periclase (MgO), nitrogen atom occupying an oxygen lattice site (N_{O}), charge -1, atom: Mg with 1 N at 2.05 Å and 5 O at 2.14 to 2.15 Å, 2.1 Å from the defect; PBEsol ΔSCF on r2SCAN geometries (remark: such values missed their lab check, which had only other elements; the frozen core may make Mg's shifts 10 to 20% too large); Mg 2p core-level binding energy shift from the defect-free crystal: -0.97 eV